amorphous In-Ga-Zn oxide (In:Ga:Zn = 1:1:2), Zn atom (neighbours O at 1.84, 1.85 and 2.06 Å; nearest metal In at 2.81 Å; 1.91 Å from the defect) at an O vacancy (charge +1; the missing O was bonded to 3 In and 1 Zn; nearest metals Zn at 1.9 Å, In at 2.1 Å, In at 2.4 Å, In at 2.7 Å and Zn at 3.6 Å) by r²SCAN (remark: a learned potential made the glass; it may ionize in a larger cell; this form is never the stable one in HSE06) → s-channel spin population in the atom's projector augmented-wave sphere 0.007 electrons, p-orbital spin population in the atom's PAW sphere 0.018 electrons, net spin of d character in the atom's projector augmented-wave sphere 0.024 electrons